Within DFT-r2SCAN, the neutral Ga_B defect in tetragonal Ga2Ru2LaB (P4/mmm) (24-atom cell, from the pure elements) is found to have a defect formation enthalpy ΔH_f of 1.77 eV.

Within r2SCAN+D3(BJ)-ATM, a sheet of NbOBr2 (C2) (2 layers) is found to have a calculated E_g of 1.12 eV.

hexagonal Mo3Zn2O8 (P6_3mc) was studied in DFT-r2SCAN (remark: doubtful: this method may have relaxed the cell to another structure than the given one), where its lattice parameter a equals 5.747 Å and its cell parameter along the c axis equals 10.41 Å. Experimentally, Mo3Zn2O8 (P63mc) has a = 5.775, c = 9.915 Å (hexagonal).

A nanosheet of hexagonal iron germanium telluride (P6_3/mmc) (2 layers) was studied in r2SCAN+rVV10, where its WF equals 4.64 eV.

tetragonal Zn3RuHf4 (P4/mmm) was studied in SG4, where its electronic DOS in a window of about ±0.2 eV centered on the Fermi energy equals 0.385 states/eV per atom.

tetragonal stannous sulfide (001) (P4/nmm) (5.7 Å film) was studied in DFT (LDA), where its electron affinity χ equals 3.40 eV. Experimentally, SnS (Pnma) has an electron affinity of 3.65 eV (single crystal, 300 K, XPS and IPES).

A neutral La vacancy in LaCoAs2 (P4/nmm) (32-atom cell, from the pure elements) was studied in DFT-r2SCAN, where its defect formation enthalpy ΔH_f equals 4.23 eV.

rhombohedral RbCsHCl (R3m) was studied in DFT-PBEsol, where its volume equals 33.4 A^3/atom.

tetragonal In2Zn5Te8 (I-4m2) was studied in PET-OMAD-S+D3(BJ) (machine-learned potential), where its polycrystalline shear modulus in the Voigt-Reuss-Hill approximation equals 20.27 GPa, its Hill Young's modulus E_H equals 52.43 GPa, its C11 equals 76.07 GPa, its C12 equals 17.40 GPa, its C13 equals 33.76 GPa and its C33 equals 58.62 GPa.

Within DFT-PBEsol, monoclinic ReCoSr2O6 (010) (P2_1/c) (5.5 Å film) (remark: not the ground state; doubtful) is found to have a WF of 3.95 eV.

Within MS1, trigonal SnSiGe2 (P3m1) is found to have a calculated energy gap between occupied and unoccupied states of 0.000 eV.

A (0001) film of Ru2Co5 (about 14 Å thick ({111} on the underlying cubic axes)) was studied in PBEsol+DMFT, where its maximum dynamically screened moment of a d shell in the paramagnetic state equals 0.809 μ_B, its largest instantaneous d-shell magnetic moment equals 1.633 μ_B and its mass enhancement factor equals 2.004.

Within DFT-PBEsol, hexagonal Hf2CBi (11-20) (P6_3/mmc) (6.8 Å film) is found to have a γ_surf of 1.81 J/m2.

ZrCoGe (P4/nmm) was studied in MACE-MPA-0 (machine-learned potential), where its volume equals 15.9 A^3/atom.

The neutral Mo_Se defect (site 4 of 4) in orthorhombic Mo2WNbSe8 (Imm2) (24-atom cell) was studied in r2SCAN+rVV10, where its electronic DOS in a window of about ±0.4 eV centered on the Fermi energy equals 0.144 states/eV per atom.

Within DFT-r2SCAN, the Cd_Ga defect in orthorhombic AlGaNiO4 (Imma) (1 in 4) (remark: not the ground state) is found to have a lattice parameter a of 5.764 Å, a lattice constant b of 5.788 Å, a cell parameter along the c axis of 8.316 Å, a mean distance between the dopant and its 4 nearest neighbours of 2.096 Å and a per-atom volume change ΔV/V_0 of 2.906 %.

A neutral Te-on-Sn antisite in SnGeTe3 (P-31m) (30-atom cell, from the pure elements) was studied in r2SCAN+rVV10, where its defect formation enthalpy ΔH_f equals 1.02 eV.

Within TM, tetragonal InSrP (P4/nmm) (remark: doubtful: it includes the strain energy of another functional's geometry) is found to have an E_f of -0.71 eV per atom.

Within EAM (force field), monoclinic Mo8WTa2 (001) (C2/m) (6.8 Å film) is found to have a γ_surf of 2.64 J/m2.

tetragonal Zn2Ni5As (I4/mmm) was studied in r2SCAN+rVV10, where its electronic DOS in a window of about ±0.2 eV centered on the Fermi energy equals 0.739 states/eV per atom.

The (010) surface of FeAsSe (P21/c) (14.5 Å film) was studied in r2SCAN+rVV10, where its γ_surf equals 1.41 J/m2.

hexagonal Zn3YN3 (P6_3/mmc) was studied in DFT-HSE06, where its lattice parameter a equals 3.402 Å and its cell parameter along the c axis equals 17.26 Å.

Within vdW-DF, the Ge_Cu defect in 2H-CuYO2 (P6_3/mmc) (1 in 8) (remark: doubtful: it includes the strain energy of another functional's geometry) is found to have a substitution energy E_sub of 1.14 eV.

Within DFT-r2SCAN, tetragonal HfZrO4 (I4_1/a) is found to have a K_0 of 197 GPa.